Computed values

Calculations on the ZnCr2O4 (100)/BaSrTi2O6 (110) [perovskite (100)] heterojunction with r2SCAN+rVV10 with HSE06 band edges yield a valence offset (film less substrate) of 0.55 eV and a conduction offset (film less substrate) of 1.50 eV.
With r2SCAN+rVV10 with HSE06 band edges, we obtain for the InGaP2 (001) [zincblende (100)]/InGaN2 (100) [wurtzite (11-20)] heterojunction a valence offset (film less substrate) of 0.23 eV and a conduction offset (film less substrate) of 0.41 eV.
Calculations on F-43m CuCl(110) on F-43m AlP(110) with hybrid DFT (HSE06) (remark: this method missed its lab check) yield a valence offset (film less substrate) of 0.10 eV and a conduction offset (film less substrate) of 0.19 eV.
Calculations on the KO (010)/Ba3In2O6 (001) heterojunction with r2SCAN+rVV10 with HSE06 band edges yield a valence offset (film less substrate) of 0.34 eV and a conduction offset (film less substrate) of 2.46 eV.